With r2SCAN shifted to the HSE06 gap+SOC, we obtain for C3H12BiCl3N6S3 [Cc, no. 9] a refractive index in the long-wavelength limit of 1.96, a high-frequency dielectric constant ε∞ of 3.84, a refractive index at 589 nm of 2.06, a double refraction at long wavelengths of 0.072, a birefringence at a wavelength of 589 nm of 0.089 and an Abbe's number of 11.